Simulation summary

- InGaZnO₄ in a low-density amorphous state at 5.53 g/cm³, O atom (bonded to 1 In and 2 Ga; 2.97 Å from the defect) at an O vacancy holding two H (charge +2; as one H on metal and a hydroxyl; the missing O was bonded to 1 In and 2 Ga; nearest metals Ga at 1.7 Å, In at 2.2 Å, Ga at 2.5 Å, Zn at 3.0 Å and Ga at 3.5 Å): LAK on r2SCAN geometries (remark: such values missed their lab check; a learned potential made the glass) nuclear quadrupole coupling constant C_Q of ¹⁷O 3.55 MHz